{"compound": "ZrGe2SiO8", "space_group": "C2/m, monoclinic", "system": "bismuth replacing zirconium, 1-in-4 replacement", "method": "DFT-PBE", "remark": "doubtful: it includes the strain energy of another functional's geometry", "substitution energy [eV]": 8.42}
{"compound": "LiC", "space_group": "Immm, orthorhombic", "system": "magnesium replacing lithium, 1-in-16 replacement", "method": "PET-OMAD-S+D3(BJ) (machine-learned potential)", "substitution energy [eV]": -0.47}
{"compound": "GeSiO4", "space_group": "P21212, orthorhombic", "system": "bismuth replacing germanium, 1-in-4 replacement", "method": "DFT-PBE", "substitution energy [eV]": 4.54}
{"compound": "Ge2Si3", "space_group": "Cm", "system": "B substituting for Si (next to 1 Ge and 3 Si), 1 in 18", "method": "DFT-PBE", "remark": "doubtful: it includes the strain energy of another functional's geometry", "substitution energy [eV]": 0.70}
{"compound": "LiZnNbO4", "space_group": "P4122", "system": "Ta substituting for Nb, 1 in 4", "method": "DFT-PBEsol", "substitution energy [eV]": -0.51}
{"compound": "HgMgSe2", "space_group": "P63mc, hexagonal", "system": "antimony replacing selenium (next to 1 Hg and 3 Mg), 1-in-16 replacement", "method": "PBEsol+D3", "remark": "doubtful: it includes the strain energy of another functional's geometry", "substitution energy [eV]": 2.94}
{"compound": "MoWS4", "space_group": "P-6m2", "system": "Nb substituting for W, under +1.6% of biaxial strain in the (0001) plane, 1 in 4", "method": "rev-vdW-DF2", "substitution energy [eV]": -0.87}
{"compound": "Cd6S5Se", "space_group": "P-3m1, trigonal", "system": "phosphorus replacing sulfur (site 2 of 3), 1-in-15 replacement", "method": "PBE+D3", "remark": "doubtful: it includes the strain energy of another functional's geometry", "substitution energy [eV]": 2.14}